DFT results

With DFT-r2SCAN, we obtain for Sc<sub>3</sub>SeS<sub>3</sub> (I4<sub>1</sub>32, no. 214) a ρ of 3.48 g cm⁻³, an E<sub>hull</sub> (compound itself excluded from the hull) of 48 meV per atom, an E<sub>coh</sub> of 5.45 eV atom⁻¹ and a DOS(E<sub>F</sub>) of 0.38 per eV per atom.

Calculations on Ta7Fe9Sb8 (P-42m) with DFT-r2SCAN yield an E<sub>f</sub> of -0.11 eV atom⁻¹.

Calculations on NF3 (R-3) with DFT-HSE06 yield a calculated energy gap of 9.18 eV.

With r2SCAN+rVV10, we obtain for the (101) monoclinic PbTb5Te5 surface (C2/m) an electron work function of 3.67 eV.